We ran r2SCAN meta-GGA on Mg2Ir2LiZn3 (C222) (remark: doubtful: the cell and its end members may not have kept one structure) and found that its energy of mixing from MgIrZn2 and MgIrLi2 in the I4/mmm structure is -26.93 meV/atom.